DFT results

Formula; System; Functional; Remark; Shift of the valence band edge on doping (aligned at the host's cores) [eV]; Spectral weight kept by the valence band edge [%]; Share of the valence band edge on H [%]; Shift of the conduction band edge on doping (aligned at the host's cores) [eV]; Spectral weight kept by the conduction band edge [%]; Share of the conduction band edge on H [%]
Zn2SnO4 (P4122) with 3.12% of the O sites occupied by H (1.5×10²¹ cm⁻³); ordered neutral dopants, site coordinated by 3 Zn + 1 Sn, undoped-host r2SCAN lattice, point symmetry 1, no SOC; HSE06 on r2SCAN geometries; not checked against measurements; -0.033; 88; 0.1; 0.112; 93; 2.6